Relaxed structures from a DFT study of interstitial O at the coincidence interface of IrAl(110) with O-terminated α-quartz SiO2(0001)

They can include metastable forms and reference structures, such as a clean host or a free molecule. Learned potentials proposed many of the starting structures, and made any amorphous part.

A periodic cell (Al63Ir63O73Si30), relaxed in r2SCAN with the first 38 atoms held:
229
Lattice="0 8.4671 0 -14.9678 0 0 -0.5509 -0.9643 24.3807" pbc="T T T"
Al -13.237 5.798 0.03
Ir -11.654 3.869 0.143
Al -4.306 5.952 0.079
Ir -8.662 8.091 0.149
Ir -5.742 3.913 0.219
Ir -14.893 3.962 0.206
Ir -8.649 4.043 0.19
Ir -2.746 4.045 0.237
Ir -14.695 8.234 0.212
Ir -11.917 8.236 0.198
Ir -2.844 8.154 0.217
Ir -5.69 8.269 0.213
Si -12.215 1.579 21.498
Si -9.733 5.807 21.552
Si -14.733 5.739 21.717
Si -7.29 1.727 21.75
Si -2.18 1.705 21.793
Si -4.706 5.992 21.775
O -13.592 0.952 21.983
O -0.994 4.904 22.312
O -10.976 5.304 22.412
O -5.91 1.82 22.624
O -8.476 5.984 22.592
O -3.346 6.146 22.655
O -8.473 1.477 22.832
O -11.264 1.665 22.831
O -3.3 1.253 22.92
O -0.937 1.65 22.893
O -5.817 5.534 22.92
O -13.713 5.913 22.992
Al -14.182 0.908 23.604
Al -2.096 5.154 23.636
Al -4.886 0.878 23.799
Al -7.585 5.045 23.811
Al -10.874 5.057 24.145
Al -10.785 0.637 24.218
Al -1.925 0.715 24.338
Al -7.863 0.76 24.372
Ir -8.777 1.663 2.15
Al -13.238 3.762 2.088
Al -10.24 3.789 2.134
Al -10.266 8.013 2.076
Al -1.268 8.019 2.147
Ir -14.769 1.712 2.199
Ir -11.744 1.669 2.18
Ir -5.779 1.686 2.212
Ir -2.784 1.676 2.189
Al -7.262 3.799 2.171
Al -4.268 3.777 2.193
Al -1.298 3.812 2.225
Ir -14.745 5.905 2.186
Ir -11.764 5.901 2.152
Ir -8.781 5.914 2.177
Ir -5.78 5.912 2.193
Ir -2.766 5.936 2.234
Al -13.277 8.04 2.214
Al -7.261 8.007 2.168
Al -4.278 8.04 2.223
Al -13.255 1.687 4.246
Al -10.282 1.674 4.232
Al -7.274 1.672 4.25
Al -13.271 5.914 4.237
Al -10.262 5.915 4.227
Al -7.286 5.919 4.239
Al -4.276 1.681 4.271
Al -1.288 1.686 4.253
Ir -14.749 3.793 4.304
Ir -11.767 3.801 4.267
Ir -8.77 3.777 4.272
Ir -5.778 3.796 4.299
Ir -2.784 3.8 4.308
Al -4.274 5.923 4.256
Al -1.268 5.927 4.277
Ir -14.762 8.042 4.305
Ir -11.763 8.013 4.278
Ir -8.782 8.033 4.272
Ir -5.779 8.023 4.303
Ir -2.771 8.033 4.318
Ir -11.771 1.678 6.349
Ir -11.77 5.904 6.347
Ir -8.766 5.904 6.331
Ir -14.762 1.671 6.389
Ir -8.78 1.665 6.352
Ir -5.772 1.658 6.371
Ir -2.778 1.681 6.374
Al -13.281 3.798 6.415
Al -10.275 3.783 6.385
Al -7.252 3.782 6.406
Al -4.292 3.791 6.409
Al -1.265 3.799 6.423
Ir -14.757 5.925 6.385
Ir -5.773 5.915 6.356
Ir -2.776 5.908 6.373
Al -13.261 8.029 6.437
Al -10.279 8.027 6.397
Al -7.283 8.025 6.42
Al -4.263 8.029 6.439
Al -1.294 8.034 6.465
Ir -11.767 3.801 8.432
Ir -8.771 3.777 8.403
Ir -2.792 3.821 8.427
Al -10.255 5.916 8.418
Al -13.257 1.708 8.496
Al -10.302 1.665 8.499
Al -7.282 1.693 8.472
Al -4.257 1.671 8.533
Al -1.307 1.687 8.542
Ir -14.785 3.824 8.5
Ir -5.728 3.788 8.466
Al -13.294 5.905 8.537
Al -7.228 5.884 8.463
Al -4.271 5.938 8.497
Ir -14.735 8.034 8.527
Ir -11.772 8.034 8.471
Ir -8.778 8.018 8.468
Ir -5.802 8.023 8.48
Ir -2.793 8.042 8.499
Al -1.29 5.944 8.557
Ir -8.725 5.71 10.368
Ir -11.694 5.882 10.447
Ir -5.787 1.643 10.498
Ir -14.753 1.719 10.506
Ir -8.837 1.68 10.495
Ir -5.788 5.835 10.537
Ir -2.835 1.462 10.645
Ir -11.774 1.714 10.573
Al -10.299 3.8 10.591
Ir -14.781 5.881 10.617
Ir -2.812 6.106 10.587
Al -7.339 -0.395 10.705
Ir -13.239 -0.407 10.842
Ir -4.101 3.794 10.893
Ir -1.452 3.767 10.885
Al -7.219 3.627 11.191
Al -13.264 3.743 11.161
Al -10.196 7.799 11.349
Al -4.529 7.885 11.341
Al -1.016 -0.387 11.364
O -8.463 7.168 11.974
Al -10.11 1.73 12.579
Al -4.577 1.797 12.611
Al -7.177 5.993 12.595
Al -12.845 6.061 12.575
Al -2.055 5.204 12.822
Al -1.059 2.239 12.883
O -13.11 4.276 12.992
O -7.6 4.259 12.976
O -10.478 0.04 13.082
O -4.79 0.003 13.127
O -1.061 0.314 13.122
O -2.219 3.701 13.826
O -9.551 2.662 13.896
O -14.737 2.49 14.019
O -2.011 6.518 13.966
O -12.188 6.717 14.022
O -6.602 6.711 14.021
O -4.513 2.504 14.168
Si -8.451 3.743 14.314
Si -11.212 -0.564 14.443
Si -5.708 -0.509 14.423
Si -13.737 3.658 14.408
Si -1.342 7.876 14.493
O -6.638 0.719 14.908
Si -3.494 3.514 14.854
O -9.174 5.058 14.899
O -12.015 0.668 15.081
O -14.502 4.926 15.061
O -4.226 4.917 15.168
O -2.221 0.46 15.361
O -12.588 3.167 15.446
O -7.393 3.182 15.398
O -15.049 7.449 15.445
O -10.039 7.443 15.462
O -4.754 7.494 15.639
Si -6.921 1.794 16.081
Si -9.481 6.075 16.117
Si -12.091 1.819 16.204
O -2.83 2.926 16.199
Si -14.551 6.083 16.184
Si -4.443 6.056 16.298
Si -2.227 1.486 16.611
O -13.102 6.311 16.848
O -10.637 2.033 16.869
O -8.126 6.344 16.949
O -8.102 1.258 17.043
O -5.583 2.033 16.961
O -10.603 5.461 17.104
O -3.079 6.253 17.109
O -0.746 1.717 17.166
O -5.616 5.619 17.318
O -13.122 1.347 17.357
O -0.585 5.59 17.366
O -3.229 0.938 17.747
Si -9.486 1.449 17.845
Si -11.994 5.736 17.878
Si -7.064 5.752 18.009
Si -14.495 1.475 18.185
Si -4.678 1.502 18.189
Si -1.976 5.771 18.159
O -9.887 0.01 18.462
O -12.457 4.331 18.525
O -7.512 4.295 18.54
O -5.415 0.26 18.878
O -2.464 4.417 18.901
O -14.795 0.126 19.024
O -9.295 2.476 19.077
O -11.811 6.824 19.054
O -14.405 2.716 19.213
O -4.473 2.708 19.245
O -7.003 6.717 19.312
O -1.846 6.91 19.285
Si -10.805 -0.546 19.676
Si -8.427 3.665 19.716
Si -13.314 3.773 19.776
Si -6.223 -0.531 20.004
Si -0.907 -0.501 20.044
Si -3.506 3.78 19.951
O -11.598 0.692 20.306
O -9.389 4.774 20.351
O -14.093 5.011 20.442
O -1.898 0.633 20.648
O -4.473 4.888 20.63
O -7.243 0.464 20.742
O -9.938 7.249 20.85
O -12.381 3.068 20.879
O -7.48 3.086 20.903
O -2.642 3.071 21.124
O -5.166 7.379 21.11
O -15.152 7.228 21.267

A periodic cell (Al63Ir63O73Si30), relaxed in r2SCAN with the first 38 atoms held:
229
Lattice="0 8.4671 0 -14.9678 0 0 -0.5509 -0.9643 24.3807" pbc="T T T"
Al -13.237 5.798 0.03
Ir -11.654 3.869 0.143
Al -4.306 5.952 0.079
Ir -8.662 8.091 0.149
Ir -5.742 3.913 0.219
Ir -14.893 3.962 0.206
Ir -8.649 4.043 0.19
Ir -2.746 4.045 0.237
Ir -14.695 8.234 0.212
Ir -11.917 8.236 0.198
Ir -2.844 8.154 0.217
Ir -5.69 8.269 0.213
Si -12.215 1.579 21.498
Si -9.733 5.807 21.552
Si -14.733 5.739 21.717
Si -7.29 1.727 21.75
Si -2.18 1.705 21.793
Si -4.706 5.992 21.775
O -13.592 0.952 21.983
O -0.994 4.904 22.312
O -10.976 5.304 22.412
O -5.91 1.82 22.624
O -8.476 5.984 22.592
O -3.346 6.146 22.655
O -8.473 1.477 22.832
O -11.264 1.665 22.831
O -3.3 1.253 22.92
O -0.937 1.65 22.893
O -5.817 5.534 22.92
O -13.713 5.913 22.992
Al -14.182 0.908 23.604
Al -2.096 5.154 23.636
Al -4.886 0.878 23.799
Al -7.585 5.045 23.811
Al -10.874 5.057 24.145
Al -10.785 0.637 24.218
Al -1.925 0.715 24.338
Al -7.863 0.76 24.372
Al -13.236 3.765 2.09
Al -10.237 3.792 2.135
Al -10.265 8.017 2.074
Al -1.266 8.021 2.146
Ir -14.765 1.715 2.198
Ir -11.741 1.673 2.182
Ir -8.774 1.664 2.151
Ir -5.776 1.689 2.211
Ir -2.781 1.679 2.188
Al -7.261 3.802 2.172
Al -4.266 3.781 2.192
Al -1.296 3.815 2.225
Ir -14.742 5.907 2.183
Ir -11.759 5.903 2.153
Ir -8.776 5.917 2.179
Ir -5.78 5.915 2.194
Ir -2.767 5.939 2.233
Al -13.275 8.043 2.213
Al -7.258 8.011 2.166
Al -4.275 8.044 2.222
Al -13.251 1.691 4.249
Al -10.28 1.682 4.233
Al -7.268 1.681 4.249
Al -13.263 5.918 4.233
Al -10.252 5.918 4.231
Al -7.282 5.922 4.247
Al -4.27 1.687 4.269
Al -1.282 1.69 4.254
Ir -14.742 3.798 4.302
Ir -11.761 3.805 4.273
Ir -8.765 3.781 4.276
Ir -5.775 3.802 4.3
Ir -2.782 3.806 4.306
Al -4.277 5.927 4.258
Al -1.266 5.931 4.27
Ir -14.758 8.045 4.301
Ir -11.757 8.017 4.275
Ir -8.775 8.039 4.272
Ir -5.776 8.029 4.301
Ir -2.767 8.037 4.316
Ir -8.759 5.905 6.346
Ir -14.756 1.677 6.388
Ir -11.762 1.676 6.358
Ir -8.773 1.684 6.354
Ir -5.766 1.669 6.368
Ir -2.775 1.689 6.371
Al -13.268 3.796 6.42
Al -10.265 3.795 6.396
Al -7.246 3.798 6.413
Al -4.289 3.802 6.411
Al -1.266 3.799 6.418
Ir -14.75 5.928 6.369
Ir -11.757 5.917 6.351
Ir -5.774 5.922 6.369
Ir -2.773 5.916 6.365
Al -13.26 8.037 6.432
Al -10.269 8.036 6.38
Al -7.272 8.031 6.409
Al -4.256 8.036 6.429
Al -1.283 8.044 6.464
Ir -11.736 3.795 8.441
Ir -8.754 3.806 8.441
Ir -2.795 3.834 8.426
Al -10.24 5.922 8.444
Ir -8.78 8.038 8.424
Al -13.268 1.721 8.52
Al -10.289 1.677 8.507
Al -7.263 1.7 8.462
Al -4.242 1.688 8.536
Al -1.294 1.693 8.543
Ir -14.785 3.841 8.476
Ir -5.738 3.803 8.47
Al -13.259 5.903 8.483
Al -7.253 5.901 8.531
Al -4.269 5.942 8.509
Al -1.305 5.958 8.519
Ir -14.713 8.043 8.525
Ir -11.757 8.031 8.483
Ir -5.789 8.027 8.467
Ir -2.791 8.054 8.486
Ir -14.788 1.725 10.531
Ir -8.791 1.68 10.488
Ir -5.769 1.656 10.486
Ir -14.745 5.786 10.463
Ir -11.745 5.837 10.458
Ir -8.767 5.947 10.528
Al -7.315 -0.396 10.608
Ir -11.753 1.72 10.568
Al -10.232 3.837 10.636
Ir -5.764 5.863 10.56
Ir -2.782 6.143 10.584
Ir -2.825 1.459 10.659
Ir -13.19 -0.416 10.829
Ir -4.086 3.808 10.923
Ir -1.453 3.765 10.899
Al -7.222 3.626 11.152
Al -13.255 3.721 11.182
Al -10.384 7.891 11.158
Al -4.504 7.91 11.329
Al -0.937 -0.395 11.541
O -14.451 7.025 12.237
Al -7.271 5.888 12.534
Al -10.03 1.683 12.576
Al -4.589 1.802 12.612
Al -12.91 6.082 12.658
Al -2.246 5.166 12.832
Al -1.118 2.28 12.93
O -10.348 -0.04 13.011
O -7.52 4.156 13.008
O -13.173 4.299 12.993
O -4.849 0 13.108
O -1.195 0.383 13.218
O -9.502 2.597 13.921
O -2.265 3.663 13.859
O -6.866 6.861 13.862
O -14.761 2.491 14.034
O -2.066 6.501 13.951
O -12.089 6.694 14.029
O -4.543 2.447 14.196
Si -8.421 3.7 14.333
Si -5.831 -0.501 14.359
Si -13.756 3.652 14.419
Si -11.103 7.887 14.391
Si -1.419 7.852 14.535
O -6.677 0.75 14.918
Si -3.532 3.451 14.894
O -9.165 5.026 14.877
O -11.903 0.681 14.994
O -14.499 4.919 15.09
O -4.263 4.858 15.187
O -12.58 3.145 15.417
O -15.096 7.432 15.449
O -9.95 7.449 15.437
O -2.318 0.36 15.467
O -7.391 3.201 15.472
O -4.913 7.384 15.553
Si -6.921 1.797 16.12
Si -9.463 6.055 16.092
Si -12.067 1.79 16.155
O -2.854 2.875 16.231
Si -14.583 6.081 16.201
Si -4.493 6.021 16.291
Si -2.25 1.44 16.663
O -10.638 2.023 16.873
O -13.141 6.325 16.874
O -8.115 6.3 16.944
O -5.565 2.013 16.977
O -8.091 1.257 17.089
O -10.625 5.484 17.06
O -3.121 6.287 17.077
O -0.748 1.687 17.151
O -13.127 1.282 17.273
O -5.616 5.577 17.361
O -0.636 5.581 17.363
O -3.224 0.938 17.842
Si -9.494 1.442 17.859
Si -12.001 5.745 17.867
Si -7.074 5.72 18.027
Si -14.474 1.442 18.144
Si -2.03 5.785 18.143
Si -4.693 1.487 18.23
O -9.891 -0.001 18.464
O -12.445 4.336 18.52
O -7.528 4.263 18.547
O -5.447 0.231 18.869
O -2.534 4.427 18.871
O -14.795 0.106 19.002
O -9.326 2.465 19.1
O -11.808 6.817 19.055
O -14.358 2.688 19.164
O -4.519 2.689 19.295
O -7.028 6.691 19.328
O -1.875 6.917 19.274
Si -10.808 -0.551 19.68
Si -8.447 3.651 19.727
Si -13.305 3.765 19.763
Si -6.246 -0.55 20.01
Si -0.913 -0.505 20.028
Si -3.531 3.772 19.955
O -11.606 0.686 20.305
O -9.397 4.775 20.35
O -14.105 4.984 20.444
O -1.888 0.632 20.65
O -4.488 4.881 20.64
O -7.252 0.461 20.745
O -12.376 3.066 20.874
O -7.49 3.085 20.91
O -9.939 7.251 20.855
O -2.634 3.07 21.11
O -5.173 7.375 21.108
O -15.15 7.219 21.244

A periodic cell (Al63Ir63O73Si30), relaxed in r2SCAN with the first 38 atoms held:
229
Lattice="0 8.4671 0 -14.9678 0 0 -0.5509 -0.9643 24.3807" pbc="T T T"
Al -13.237 5.798 0.03
Ir -11.654 3.869 0.143
Al -4.306 5.952 0.079
Ir -8.662 8.091 0.149
Ir -5.742 3.913 0.219
Ir -14.893 3.962 0.206
Ir -8.649 4.043 0.19
Ir -2.746 4.045 0.237
Ir -14.695 8.234 0.212
Ir -11.917 8.236 0.198
Ir -2.844 8.154 0.217
Ir -5.69 8.269 0.213
Si -12.215 1.579 21.498
Si -9.733 5.807 21.552
Si -14.733 5.739 21.717
Si -7.29 1.727 21.75
Si -2.18 1.705 21.793
Si -4.706 5.992 21.775
O -13.592 0.952 21.983
O -0.994 4.904 22.312
O -10.976 5.304 22.412
O -5.91 1.82 22.624
O -8.476 5.984 22.592
O -3.346 6.146 22.655
O -8.473 1.477 22.832
O -11.264 1.665 22.831
O -3.3 1.253 22.92
O -0.937 1.65 22.893
O -5.817 5.534 22.92
O -13.713 5.913 22.992
Al -14.182 0.908 23.604
Al -2.096 5.154 23.636
Al -4.886 0.878 23.799
Al -7.585 5.045 23.811
Al -10.874 5.057 24.145
Al -10.785 0.637 24.218
Al -1.925 0.715 24.338
Al -7.863 0.76 24.372
Ir -8.777 1.66 2.148
Al -13.238 3.763 2.09
Al -10.242 3.788 2.136
Al -10.268 8.013 2.074
Al -1.269 8.017 2.146
Ir -14.771 1.712 2.197
Ir -11.746 1.669 2.178
Ir -5.778 1.686 2.21
Ir -2.785 1.676 2.188
Al -7.264 3.799 2.173
Al -4.269 3.778 2.194
Al -1.298 3.812 2.227
Ir -14.745 5.904 2.186
Ir -11.763 5.902 2.153
Ir -8.782 5.913 2.18
Ir -5.784 5.911 2.195
Ir -2.77 5.935 2.236
Al -13.278 8.038 2.213
Al -7.261 8.005 2.167
Al -4.278 8.039 2.222
Al -13.259 1.688 4.242
Al -10.285 1.677 4.222
Al -7.271 1.675 4.241
Al -13.268 5.911 4.239
Al -10.263 5.909 4.236
Al -7.292 5.915 4.249
Al -4.275 1.681 4.27
Al -1.29 1.685 4.251
Ir -14.749 3.793 4.307
Ir -11.769 3.8 4.269
Ir -8.771 3.774 4.275
Ir -5.781 3.796 4.301
Ir -2.787 3.8 4.309
Al -4.282 5.92 4.26
Al -1.272 5.925 4.275
Ir -14.764 8.039 4.301
Ir -11.763 8.012 4.274
Ir -8.782 8.031 4.273
Ir -5.781 8.021 4.301
Ir -2.774 8.031 4.316
Ir -11.767 1.674 6.336
Ir -8.776 1.673 6.338
Ir -8.771 5.895 6.35
Ir -14.766 1.667 6.383
Ir -5.776 1.66 6.366
Ir -2.779 1.681 6.373
Al -13.27 3.794 6.432
Al -10.276 3.792 6.401
Al -7.262 3.792 6.419
Al -4.299 3.792 6.412
Al -1.267 3.794 6.427
Ir -14.764 5.922 6.38
Ir -11.775 5.901 6.358
Ir -5.783 5.912 6.37
Ir -2.782 5.905 6.371
Al -13.263 8.024 6.431
Al -10.291 8.015 6.389
Al -7.28 8.018 6.405
Al -4.263 8.027 6.431
Al -1.299 8.035 6.457
Al -10.26 1.666 8.438
Ir -2.804 3.808 8.427
Ir -8.775 8.019 8.417
Al -13.269 1.713 8.463
Al -7.276 1.694 8.458
Al -4.259 1.671 8.521
Ir -14.792 3.817 8.493
Ir -11.733 3.78 8.461
Ir -8.767 3.799 8.451
Ir -5.749 3.791 8.474
Al -13.288 5.891 8.516
Al -10.263 5.922 8.457
Al -7.266 5.888 8.533
Al -4.282 5.932 8.502
Al -1.312 5.939 8.534
Ir -14.751 8.034 8.516
Ir -11.779 8.029 8.476
Ir -5.798 8.019 8.469
Ir -2.794 8.043 8.494
Al -1.296 1.686 8.568
Ir -11.721 1.522 10.396
Ir -8.825 1.638 10.474
Ir -5.779 1.646 10.48
Ir -14.677 1.763 10.531
Ir -14.822 5.846 10.55
Ir -11.768 5.808 10.46
Ir -8.774 5.923 10.54
Al -7.328 -0.411 10.612
Ir -2.853 1.459 10.643
Ir -5.774 5.851 10.558
Ir -2.827 6.113 10.581
Al -10.25 3.819 10.762
Ir -13.315 7.99 10.846
Ir -4.102 3.799 10.9
Ir -1.444 3.763 10.872
Al -7.271 3.594 11.168
Al -10.372 7.864 11.196
Al -1.015 -0.373 11.333
Al -4.518 7.902 11.33
Al -13.025 3.661 11.374
O -11.345 2.887 12.063
Al -7.278 5.882 12.541
Al -9.999 1.769 12.646
Al -4.579 1.801 12.604
Al -12.902 6.126 12.594
Al -2.137 5.173 12.807
Al -1.064 2.241 12.882
O -10.438 0.039 12.998
O -7.477 4.148 13.027
O -4.855 0.006 13.102
O -1.084 0.309 13.11
O -13.276 4.396 13.076
O -2.228 3.671 13.823
O -2.029 6.495 13.939
O -6.874 6.878 13.857
O -14.743 2.466 14.029
O -9.303 2.478 14.038
O -12.169 6.754 14.012
O -4.511 2.463 14.177
Si -11.148 -0.551 14.387
Si -5.832 -0.49 14.358
Si -8.325 3.681 14.384
Si -13.799 3.662 14.479
Si -1.36 7.853 14.471
O -6.657 0.772 14.926
Si -3.493 3.472 14.863
O -9.139 4.987 14.884
O -11.908 0.702 15.041
O -14.599 4.849 15.214
O -4.232 4.871 15.171
O -2.242 0.414 15.369
O -15.055 7.423 15.407
O -9.97 7.413 15.378
O -12.598 3.161 15.452
O -7.266 3.261 15.529
O -4.9 7.392 15.538
Si -6.877 1.814 16.138
Si -9.467 6.041 16.07
Si -12.062 1.816 16.193
O -2.818 2.892 16.201
Si -14.591 6.094 16.231
Si -4.487 6.025 16.276
Si -2.204 1.455 16.607
O -10.627 2.057 16.893
O -13.128 6.325 16.861
O -8.128 6.31 16.934
O -5.518 1.986 16.992
O -10.625 5.474 17.044
O -8.075 1.29 17.087
O -0.708 1.702 17.116
O -3.128 6.299 17.084
O -13.101 1.29 17.322
O -5.624 5.58 17.33
O -0.628 5.687 17.435
O -3.169 0.921 17.783
Si -9.477 1.46 17.864
Si -11.995 5.742 17.86
Si -7.076 5.732 18.009
Si -14.473 1.445 18.153
Si -4.627 1.46 18.225
Si -2.051 5.817 18.17
O -9.881 0.013 18.459
O -12.452 4.337 18.517
O -7.52 4.279 18.553
O -5.369 0.204 18.879
O -2.527 4.438 18.875
O -14.827 0.102 18.988
O -11.791 6.818 19.042
O -9.306 2.467 19.115
O -14.37 2.687 19.18
O -4.46 2.658 19.295
O -7.019 6.714 19.302
O -1.939 6.931 19.323
Si -10.799 -0.546 19.673
Si -8.433 3.661 19.734
Si -13.308 3.765 19.764
Si -6.226 -0.543 19.999
Si -0.93 -0.505 20.033
Si -3.514 3.773 19.963
O -11.604 0.683 20.306
O -9.396 4.778 20.35
O -14.101 4.987 20.446
O -1.893 0.645 20.646
O -4.488 4.876 20.64
O -7.233 0.482 20.719
O -12.374 3.065 20.871
O -7.483 3.098 20.924
O -9.934 7.252 20.851
O -2.621 3.083 21.126
O -5.182 7.373 21.119
O -15.152 7.219 21.24

A periodic cell (Al63Ir63O73Si30), relaxed in r2SCAN with the first 38 atoms held:
229
Lattice="0 8.4671 0 -14.9678 0 0 -0.5509 -0.9643 24.3807" pbc="T T T"
Al -13.237 5.798 0.03
Ir -11.654 3.869 0.143
Al -4.306 5.952 0.079
Ir -8.662 8.091 0.149
Ir -5.742 3.913 0.219
Ir -14.893 3.962 0.206
Ir -8.649 4.043 0.19
Ir -2.746 4.045 0.237
Ir -14.695 8.234 0.212
Ir -11.917 8.236 0.198
Ir -2.844 8.154 0.217
Ir -5.69 8.269 0.213
Si -12.215 1.579 21.498
Si -9.733 5.807 21.552
Si -14.733 5.739 21.717
Si -7.29 1.727 21.75
Si -2.18 1.705 21.793
Si -4.706 5.992 21.775
O -13.592 0.952 21.983
O -0.994 4.904 22.312
O -10.976 5.304 22.412
O -5.91 1.82 22.624
O -8.476 5.984 22.592
O -3.346 6.146 22.655
O -8.473 1.477 22.832
O -11.264 1.665 22.831
O -3.3 1.253 22.92
O -0.937 1.65 22.893
O -5.817 5.534 22.92
O -13.713 5.913 22.992
Al -14.182 0.908 23.604
Al -2.096 5.154 23.636
Al -4.886 0.878 23.799
Al -7.585 5.045 23.811
Al -10.874 5.057 24.145
Al -10.785 0.637 24.218
Al -1.925 0.715 24.338
Al -7.863 0.76 24.372
Al -13.23 3.767 2.089
Al -10.23 3.794 2.134
Al -10.259 8.018 2.074
Al -1.261 8.023 2.145
Ir -14.757 1.717 2.197
Ir -11.731 1.675 2.181
Ir -8.767 1.665 2.152
Ir -5.77 1.691 2.212
Ir -2.775 1.679 2.19
Al -7.255 3.805 2.172
Al -4.261 3.782 2.193
Al -1.292 3.817 2.225
Ir -14.735 5.909 2.185
Ir -11.752 5.904 2.153
Ir -8.768 5.919 2.18
Ir -5.773 5.916 2.198
Ir -2.76 5.941 2.235
Al -13.268 8.045 2.211
Al -7.252 8.012 2.166
Al -4.27 8.045 2.223
Al -13.234 1.694 4.243
Al -10.265 1.684 4.235
Al -1.271 1.693 4.248
Al -13.253 5.92 4.235
Al -10.24 5.921 4.231
Al -7.258 1.684 4.25
Al -4.262 1.69 4.267
Ir -14.73 3.801 4.302
Ir -11.747 3.808 4.269
Ir -8.753 3.785 4.277
Ir -5.765 3.804 4.303
Ir -2.771 3.811 4.307
Al -7.271 5.925 4.251
Al -4.266 5.928 4.264
Al -1.257 5.931 4.275
Ir -14.745 8.047 4.299
Ir -11.744 8.019 4.274
Ir -8.763 8.042 4.276
Ir -5.766 8.031 4.304
Ir -2.757 8.035 4.319
Ir -11.743 5.917 6.348
Ir -8.744 5.911 6.35
Ir -14.732 1.679 6.379
Ir -11.741 1.682 6.354
Ir -8.753 1.688 6.359
Ir -5.753 1.673 6.371
Ir -2.755 1.695 6.357
Al -13.246 3.804 6.412
Al -10.247 3.8 6.397
Al -7.233 3.802 6.415
Al -4.273 3.804 6.414
Al -1.249 3.804 6.418
Ir -14.736 5.931 6.376
Ir -5.759 5.925 6.377
Ir -2.759 5.911 6.384
Al -13.237 8.039 6.429
Al -10.256 8.039 6.387
Al -7.258 8.036 6.415
Al -4.246 8.037 6.426
Al -1.265 8.044 6.448
Ir -11.721 3.806 8.435
Ir -8.734 3.813 8.445
Al -10.222 5.933 8.447
Ir -8.759 8.052 8.433
Al -13.224 1.717 8.509
Al -10.262 1.691 8.513
Al -7.232 1.707 8.493
Al -4.249 1.668 8.524
Al -1.239 1.684 8.518
Ir -14.752 3.828 8.475
Ir -5.721 3.803 8.477
Ir -2.777 3.769 8.455
Al -13.246 5.907 8.492
Al -7.243 5.907 8.535
Al -4.247 5.935 8.518
Al -1.286 5.944 8.535
Ir -14.695 8.038 8.516
Ir -11.729 8.046 8.475
Ir -5.772 8.033 8.476
Ir -2.762 8.066 8.455
Ir -11.721 5.839 10.447
Ir -8.764 1.701 10.507
Ir -5.686 1.678 10.535
Ir -14.698 1.769 10.504
Ir -14.718 5.888 10.529
Ir -8.753 5.974 10.536
Al -7.302 -0.362 10.62
Ir -2.713 1.473 10.552
Ir -11.708 1.762 10.577
Al -10.198 3.857 10.641
Ir -5.774 5.875 10.569
Ir -2.793 6.239 10.593
Ir -13.217 -0.389 10.822
Ir -4.06 3.864 10.854
Ir -1.405 3.89 10.861
Al -7.191 3.627 11.193
Al -13.254 3.761 11.183
Al -10.405 7.906 11.163
Al -0.856 -0.404 11.429
Al -4.582 7.92 11.371
Al -9.998 1.678 12.596
Al -7.253 5.907 12.559
Al -12.87 6.08 12.578
O -2.711 1.529 12.678
Al -4.473 1.783 12.755
Al -2.347 5.402 12.849
O -10.366 -0.036 13.023
Al -1.416 2.68 12.99
O -7.533 4.176 13.021
O -13.195 4.305 13.001
O -0.614 -0.158 13.145
O -4.897 0.003 13.151
O -9.513 2.615 13.937
O -2.472 3.941 13.874
O -6.868 6.849 13.918
O -14.958 2.589 13.971
O -12.161 6.718 14
O -2.27 6.592 14.102
O -4.755 2.638 14.216
Si -8.442 3.728 14.345
Si -5.876 -0.469 14.408
Si -13.862 3.666 14.396
Si -11.156 7.89 14.389
Si -1.329 7.836 14.506
O -6.753 0.787 14.904
Si -3.708 3.602 14.92
O -9.198 5.057 14.864
O -11.953 0.683 14.987
O -14.568 4.938 15.093
O -2.15 0.586 15.237
O -4.455 4.971 15.278
O -12.713 3.103 15.395
O -7.437 3.246 15.509
O -10.021 7.444 15.452
O -15.196 7.396 15.64
O -4.965 7.515 15.654
Si -6.978 1.824 16.122
Si -9.492 6.062 16.1
Si -12.147 1.781 16.152
O -2.922 2.962 16.17
Si -14.628 6.032 16.279
Si -4.533 6.143 16.377
Si -2.252 1.533 16.538
O -10.724 2.035 16.881
O -13.16 6.264 16.899
O -8.137 6.311 16.943
O -5.633 2.019 16.998
O -8.165 1.27 17.062
O -10.631 5.462 17.077
O -3.107 6.328 17.09
O -0.806 1.818 17.169
O -13.201 1.26 17.264
O -0.643 5.483 17.452
O -5.617 5.707 17.489
O -3.258 0.92 17.652
Si -9.557 1.457 17.848
Si -12.008 5.713 17.888
Si -14.542 1.458 18.138
Si -7.115 5.759 18.064
Si -4.693 1.445 18.178
Si -2.059 5.76 18.168
O -9.932 0.007 18.454
O -12.442 4.3 18.536
O -7.541 4.283 18.555
O -5.415 0.168 18.832
O -2.612 4.404 18.855
O -14.889 0.1 18.952
O -9.354 2.479 19.086
O -11.815 6.793 19.07
O -14.362 2.658 19.206
O -4.495 2.601 19.298
O -1.913 6.867 19.329
O -7.119 6.723 19.371
Si -10.823 -0.559 19.681
Si -8.463 3.651 19.723
Si -13.312 3.748 19.779
Si -6.245 -0.55 19.996
Si -0.946 -0.524 20.028
Si -3.566 3.737 19.961
O -11.619 0.68 20.306
O -9.412 4.775 20.35
O -14.105 4.975 20.451
O -7.225 0.486 20.726
O -1.913 0.617 20.659
O -4.519 4.841 20.666
O -12.371 3.07 20.893
O -7.511 3.084 20.911
O -9.942 7.253 20.856
O -2.633 3.07 21.112
O -5.173 7.363 21.091
O -15.138 7.222 21.233
